Simulation summary

Calculations on NaSbP2S6 (space group P21) with DFT-r2SCAN yield a powder d_eff of 18.7 pm/V, a maximum second-order NLO coefficient d for co-polarized fundamental and SH waves of 39.4 pm/V and a Miller's rule coefficient Δ of 0.213 pm/V.
With DFT-r2SCAN, we obtain for Cu6WSiS8 (space group P63mc) a Cu RMS displacement per axis at 0 K of 0.050 Å, a W RMS displacement per axis at 0 K of 0.030 Å, a Si RMS displacement per axis at 0 K of 0.047 Å and a S RMS displacement per axis at 0 K of 0.049 Å.